Calculated properties

ωB97X-D3(BJ) run on metathesis reaction GaF3 + SiCl(CH3)3 → GaClF2 + SiF(CH3)3 in the gas phase finished: Ga-Cl bond length in the first product (bond formed by the reaction) = 2.09 Å, Mayer bond order between the newly bonded Ga and Cl atoms in the first product = 1.22, Hirshfeld stockholder charge on the first product's gallium atom = 0.72 e, interatomic distance R(Si-F) of the newly created bond in the second product = 1.62 Å, MBO(Si–F) for the new bond in the second product = 1.07, Hirshfeld charge of the silicon atom in the second product = 0.45 e